When the (101̄1) ZnGeO₃ ilmenite surface (16.5 Å thick film) is calculated with DFT-HSE06, the electron affinity is 4.51 eV. We ran HISS on the (100) surface of AgCd2AlSe4 (I-42m) (6.0 Å film) and found that its computed band gap is 2.47 eV. When an isolated sheet of TiCl₂ is calculated with HISS, the electron affinity is 3.12 eV. We ran DFT-PBEsol on Pb at the Ga position in GaTa₄P (P4/mcc, tetragonal) (1/4 substitution) and found that its substitutional energy is 3.10 eV. We ran DFT-HSE06 on the (100) CoRhCaP₂ surface (I4̄m2, tetragonal) (7.8 Å thick film) and found that its total magnetic moment per atom is 0.09 μB per atom. We ran DFT-r2SCAN on Sb at the P position (next to 3 Mo and 3 W) in MoW₂TaP₄ (P3m1, trigonal) (1/16 substitution) and found that its lattice constant a is 3.278 Å, its length of lattice vector c is 12.98 Å, its avg. dopant–NN distance (6 neighbors) is 2.631 Å and its atomic volume change ΔΩ/Ω0 is 2.306 %. When Al5GaP2As4 (C2) is calculated with DFT-PBEsol, the enthalpy of formation is -0.23 eV per atom. We ran rev-vdW-DF2 on a sheet of NbW3S7Se (Cm) (2 layers) and found that its density of states within about 0.2 eV of the Fermi energy is 0.333 states/eV per atom. When an isolated sheet of Sn₂VSe₆ (R3̄, rhombohedral) (layer number N = 1) is calculated with r2SCAN+D3(BJ), the ⟨dNN⟩ is 2.555 Å, the out-of-plane distance between the outermost atoms is 3.025 Å and the lattice constant a is 6.503 Å. We ran SCAN+rVV10 on YBa₃Sb₃ (C2/c, monoclinic) and found that its computed maximum gap around the Fermi energy is 0.501 eV and its computed E_LUMO − E_HOMO is 0.501 eV. We ran DFT-PBEsol on CuZrGeAs (P4/nmm, tetragonal) and found that its average volume per atom is 16.2 Å³/atom. We ran DFT-r2SCAN on SnIn₃Ag₁₀Sb₂ (Pm, monoclinic) and found that its lattice constant a is 8.507 Å, its length of lattice vector b is 4.288 Å and its length of lattice vector c is 9.266 Å. When the (100) GaIn₂As₂Sb surface (I4̄m2, tetragonal) (8.6 Å thick film) is calculated with DFT-HSE06, the computed lowest direct bandgap is 1.116 eV. We ran sX-LDA on the (010) Pb₄SSeTe₂ surface (Cm, monoclinic) (8.8 Å thick film) and found that its computed band gap is 1.16 eV. When the (010) Zn₈Ag₂Ir surface (Immm, orthorhombic) (10.1 Å thick film) is calculated with DFT-r2SCAN, the ⟨dNN⟩ is 2.571 Å, the separation of the film's two opposite outermost atomic planes is 9.425 Å and the closest atom–atom distance is 2.471 Å. When the (112̄0) RuFrF₆ surface (R3̄m, rhombohedral) (8.1 Å thick film) is calculated with DFT-PBEsol, the ionization potential is 7.51 eV.